Calculated properties

MACE-MPA-0 (machine-learned potential) run on C3GeZr2 [P3m1] finished: volume per atom = 15.0 Å³/atom
GW (G₀W₀@HSE06) run on GaAlS2Se [Cm], -2.4% uniaxial strain along [010] finished: calculated energy band gap = 3.53 eV
BLYP run on Cs2IrO6Rb [Fm-3m] (remark: doubtful: it includes the strain energy of another functional's geometry) finished: ΔHf = -1.09 eV/atom
r²SCAN+rVV10 run on Ruddlesden–Popper Cd2Cl7Cs3 finished: ΔHf = -1.95 eV/atom
LDA run on BaO6SnW [P312] finished: ΘD (elastic) = 314.6 K
r²SCAN+D4 run on As2Bi2GaIn3 [Pmm2] finished: volume per atom = 31.3 Å³/atom
BLYP run on AlAsBi3Ga3 [Pmm2] finished: density of electronic states g(E) within roughly 0.2 eV on either side of the Fermi level = 0.052 states/eV per atom
HSE06 run on BaLaAuTe3 [Cmcm] finished: ΔHf = -1.53 eV/atom